isolated slab with 8 metal-atom layers built from bulk P21/c HfO2 in the (011) orientation, surface peroxide formed by adding 3 O to each face of the 37 Å² cell | one-shot HSE06 on r2SCAN+rVV10 orbitals and geometries (remark: not checked against measurements; the k-mesh can miss a band edge) | electron affinity E_vac − EC (bulk EC, avg. of both faces) 3.46 eV
unsupported (110) slab of rutile TiO2 (space group P42/mnm) containing 4 cation layers, 2×1 (38 Å²), 1×[O ⟶ 2 Cl] on each face | one-shot HSE06 on r2SCAN+rVV10 orbitals and geometries (remark: not checked against measurements; one-shot gaps come out too wide in this compound; the k-mesh can miss a band edge) | electron affinity referenced to the mean vacuum level of the two surfaces 4.96 eV | calculated bandgap (counting any surface states) 4.03 eV
free-standing slab model of the anatase (I41/amd) TiO2 (101) surface containing 6 cation layers, p(2×1), clean surfaces, 2 substitutional Gd at Ti sites with 1 O vacancy per 39 Å² cell, dopants in the middle of the film | one-shot HSE06 on r2SCAN+rVV10 orbitals and geometries (remark: not checked against measurements; one-shot gaps come out too wide in this compound; the k-mesh can miss a band edge; 4f levels left out) | electron affinity of the surface with the higher vacuum level 4.09 eV | electron affinity χ at the face with the lower vacuum level 3.83 eV | calculated bandgap (counting any surface states) 4.31 eV
isolated slab with 6 metal-atom layers built from bulk P21/c Hf0.5Zr0.5O2 in the (010) orientation, alternating Hf and Zr planes, +3% biaxial strain, clean surfaces | r2SCAN+rVV10 (remark: not checked against measurements; the k-mesh can miss a band edge) | electron affinity E_vac − EC (bulk EC, avg. of both faces) 3.80 eV